Task: estimate the PBEsol result for hexagonal ZrTa₂GaC₂ (P6₃mc, no. 186).
Answer: single-crystal elastic constant C33 316.3 GPa, single-crystal elastic constant C44 150.4 GPa, polycrystalline Poisson's ratio ν (Hill average) 0.231, vL (polycrystal) 5.897 km/s, shear sound speed (polycrystalline) 3.490 km/s and Debye temperature from elastic constants 480.9 K

Q: What does BEEF-vdW give for Zr2Ge (I4/mcm)?
A: The single-crystal elastic constant C33 is 225.6 GPa, the single-crystal elastic constant C44 is 103.0 GPa, the polycrystalline Poisson's ratio ν (Hill average) is 0.215, the vL (polycrystal) is 5.790 km/s, the shear sound speed (polycrystalline) is 3.489 km/s and the Debye temperature from elastic constants is 421.9 K.